Simulation summary

1. cubic Au1 Bi1 Ca1 in F-43m, (100) slab, outermost layer half a plane of Au, subsurface CaBi: r2SCAN+rVV10 surface energy per unit area 0.83 J/m2
2. monoclinic potassium heptafluoroprotactinate(V) (K$_{2}$PaF$_{7}$) in C2/c, (001) slab, outermost layer half a plane of F, subsurface half a plane of F and F: r2SCAN surface energy per unit area 0.26 J/m2